{"formula": "Hg2GeO4", "sg": "Fddd", "xc": "PBE+D3(BJ)", "crystallographic density D_x [g cm⁻³]": 8.488, "mean nearest-neighbor separation [angstrom]": 1.875, "average interlayer spacing [angstrom]": 2.701}